DFT results

compound, symmetry, theory, remark, net magnetization [Bohr magnetons per atom]
Zr2Nb5, I4/mmm, DFT-PBEsol, -, 0.0
ScCoAl₅, "P4/mmm, tetragonal", DFT-PBEsol, -, 0.0
Pm₂Pt₄P₃, "I4̄m2, tetragonal", DFT (r2SCAN), 4f moments left out, 0.0
PbTeI6, P312, rev-vdW-DF2, -, 0.0
InHfS₃Cl, "Pmma, orthorhombic", r²SCAN+rVV10, -, 0.0
Hg₃SO₄, "P2₁/m, monoclinic", r²SCAN+rVV10, -, 0.0
Hg₃As₂O₂F₈, "P1̄, triclinic", r²SCAN+rVV10, -, 0.0
Li₂PdGa₂, "I4₁/amd, tetragonal", DFT-PBE, -, 0.0
K₂MoAs₂, "R3̄, rhombohedral", DFT (r2SCAN), -, 0.0
NbS3, P21/m, r²SCAN+rVV10, -, 0.0
NaLi₂LaAs₂, "P3̄m1, trigonal", DFT (r2SCAN), -, 0.0
SrCdBiH, "R3̄m, rhombohedral", DFT (r2SCAN), -, 0.0
ZnN2H4Te, P21, r²SCAN+rVV10, -, 0.0
Cs₂Ti₂GeO₇, "P4̄2₁m, tetragonal", r²SCAN+rVV10, -, 0.0
Ba₃HfS₅, "P4/mmm, tetragonal", r²SCAN+rVV10, -, 0.0
SrPtZn, "Pnma, orthorhombic", r²SCAN+rVV10, -, 0.0
Sc₃MgN, "Pm3̄m, cubic", r²SCAN+rVV10, -, 0.0
Ba3PbS, Pm-3m, DFT (r2SCAN), -, 0.0
Cs₂BiReO₆, "R3m, rhombohedral", DFT (r2SCAN), -, 0.0
NaBiTe₂, "R3̄m, rhombohedral", hybrid DFT (HSE06), -, 0.0
Li2H, R-3m, rev-vdW-DF2, -, 0.0
Y₂Au₂Sn, "P4₂/mnm, tetragonal", DFT (r2SCAN), -, 0.0
LiScCu₂P₂, "P3̄m1, trigonal", DFT (r2SCAN), -, 0.0
W3Al8, C2/m, DFT (r2SCAN), -, 0.0